Simulation summary

wurtzite aluminum nitride, point defect Cr_Al, charge -1, spin 2, about C3v symmetry, nucleus: Al with 4 N at 1.85 to 1.91 Å, 3.08 Å from the atom with the most spin, mean of 3 alike / DD-PBE0 on HSE06 geometries / ²⁷Al quadrupolar coupling constant -2.07 MHz / atomic spin population (Voronoi partitioning) 0.004 electrons